DFT results

Formula  Symmetry  System  Theory  Complexity factor (n-type, 10²⁰ carriers/cm³, 900 K)  n-type power factor anisotropy at 900 K (best-axis peak over worst-axis value at the same doping)  N_v*K* for holes (p = 10²⁰ cm⁻³, T = 900 K)  p-type power factor anisotropy at 900 K (best-axis peak over worst-axis value at the same doping)  two-signed Seebeck coefficient at 900 K [μV K⁻¹]
PbSb₂Te₄  R-3m  temperature: 900, doping: 20  r²SCAN  4.4  1.2  6.3  1.7  0.0